Computed values

[DFT-PBE] CoRe4Ta9 in P6_3/mmc: largest spin moment on one atom = 0.000 μB
[LDA+U] Cl4MnNa2 in Pbam, +3% uniaxial strain along [001]: largest spin moment on one atom = 4.590 μB
[DFT-PBE] Li2FeO3 in Cmc21: largest spin moment on one atom = 2.707 μB
[DFT-PBE] RhSc2Si3V in Pnma: largest spin moment on one atom = 0.000 μB
[HSEsol] Ag2Cl6Re in R-3 (remark: not the ground state): largest spin moment on one atom = 1.851 μB
[DFT-PBE] Co9MoV2 in R3m: largest spin moment on one atom = 0.030 μB
[DFT-r2SCAN] CoMo2 in Fm-3m (remark: not the ground state; doubtful): largest spin moment on one atom = 1.391 μB
[PBE+U] Fe5Li6O12Sb in C2: largest spin moment on one atom = 4.300 μB
[DFT (LDA)] MnNiP2S6 in C2, -3.6% biaxial strain in the (001) plane, other dimensions held: largest spin moment on one atom = 3.757 μB
[PBE+U] BiLi4Ni3O8 in R-3m: largest spin moment on one atom = 1.680 μB
[DFT-PBE] F6FeKRb2 in Fm-3m: largest spin moment on one atom = 3.904 μB
[PBE+U] Mn2O9SrTa2 in Cmc2_1: largest spin moment on one atom = 3.950 μB
[DFT-HSE06] SbTe2V2 in P6_3/mmc: largest spin moment on one atom = 1.954 μB
[DFT-HSE06] ScCuCr2S4 in P4/mmm: largest spin moment on one atom = 2.482 μB
[DFT-HSE06] VOCl (vanadium(III) oxychloride), two-dimensional (2D) nanosheet: largest spin moment on one atom = 1.854 μB
[DFT-r2SCAN] FLi2MnO2 in Cc, +1% biaxial strain in the (001) plane: largest spin moment on one atom = 3.342 μB
[DFT-PBE] TbAs (terbium arsenide) in I4/mmm: largest spin moment on one atom = 5.750 μB; vs experiment: TbAs (rock salt): ordered moment 7.7 μB (for Tb)
[DFT-r2SCAN] Cr8K2O17Rb in Cm: largest spin moment on one atom = 2.620 μB
[DFT-PBE] Al2O6TiY in I-42m, on the lattice of YLuAl2O6: largest spin moment on one atom = 0.876 μB
[PBE+U] Cs2F12MnNi3 in R-3m: largest spin moment on one atom = 3.080 μB
[HSEsol] fluorite-type chromium dioxide in Fm-3m: largest spin moment on one atom = 2.329 μB
[DFT-r2SCAN] half-Heusler GdPtSb: largest spin moment on one atom = 7.028 μB
[DFT-r2SCAN] Fe3Ga2InO9 in Cmcm: largest spin moment on one atom = 4.010 μB
[PBE+U] F7SrVZn in C2: largest spin moment on one atom = 1.900 μB